Computed values

substitutional Zn on the Ta site in amorphous Ru37Ta37N26 (mean across local environments, one per site) was studied in RPBE on r2SCAN geometries (remark: not checked against measurements; a learned potential made the glass; other atoms move most in some hops; only 2 sites gave a value; sites were chosen for an easy hop of the host's atom), where its barrier to hop into a neighbouring Ta vacancy equals 0.36 eV and its activation energy of the vacancy hop relative to Ta's own (barrier difference less binding) equals -0.85 eV.